## symmetric [1-10] tilt grain boundary on the (112) plane of C11b MoSi2 containing Ta in place of Mo, 1.22 solute atoms per nm²
r²SCAN results
remark: not checked against measurements
segregation energy at the most favorable site relative to the corresponding bulk MoSi2 site, negative if segregating: -0.75 eV